Computed values

At the PET-MAD-S 1.6 (machine-learned potential) level, In₆PAs₄Sb [P3m1, No. 156] shows a cell volume per atom of 28.9 A^3/atom. According to PBEsol, Mg₃Y₆Cu₂Ni [Cmmm, No. 65] (remark: without LO-TO splitting) has a highest optical phonon frequency at Γ of 222 cm-1. At the PET-OMAD-S (machine-learned potential) level, Pb3Sn3S2Se4 [P-3m1] (+2.25% uniaxial strain along [1-100]) shows a lowest optical phonon frequency at Γ (imaginary shown as negative) of 15.28 cm-1. According to r²SCAN+rVV10, Pb₂SnCl₆ [R3̄m, No. 166] has a hole eff. mass (directional harmonic avg.) of 1.826 m0. According to HSE06, ordered Sn₀.₁₂₅Si₀.₈₇₅ [Amm2, No. 38] (+0.75% axial strain in the [001] direction) has a calculated smallest valence-to-conduction band gap at the same k-point of 0.934 eV. At the SG4 level, LaHf₂Ga₂ [I4/mmm, No. 139] shows a calculated energy gap of 0.00 eV. According to LDA, InAlSe₃ [R32, No. 155] (remark: doubtful: it includes the strain energy of another functional's geometry) has an E_form of -0.63 eV atom⁻¹. According to PET-OMAD-S (machine-learned potential), InGaAl2N4 [Amm2] has an elastic Debye temperature θD of 589.0 K.